Simulation summary

| compound | symmetry | theory | absolute reflectance anisotropy between polarizations at 1064 nm [points] |
|---|---|---|---|
| orthorhombic Tm3S4 | Pmmm | r2SCAN+rVV10 | 37 |